Simulation summary

With HSE06, we obtain for a neutral Cu interstitial in Ga3PAsSb in P1, #1 (24-site supercell, all Δμ = 0 relative to the elemental phases) (remark: doubtful) an E_form of 1.90 eV.
With mBEEF, we obtain for a Bi substitutional on S (next to 3 Mo) in WMoS2Te2 in R3m, #160 (sublattice concentration 1/8) (remark: doubtful: it includes the strain energy of another functional's geometry) a substitution energy of 2.07 eV.
Calculations on a neutral Sr vacancy defect in Sr3SbBr3 in Pm-3m, #221 (28-site supercell, all Δμ = 0 relative to the elemental phases) with vdW-DF-cx yield an E_form of 4.80 eV.
Calculations on a Pt substitutional on Co (site 2 of 3) in Ti6Co5Cu in Immm, #71 (sublattice concentration 1/10) with r²SCAN yield a lattice parameter a of 4.267 Å, a unit-cell parameter b of 6.031 Å, a c of 12.82 Å, an average distance from the dopant site to its 8 nearest neighbors of 2.680 Å and an atomic volume change ΔΩ/Ω_0 of 1.587 %.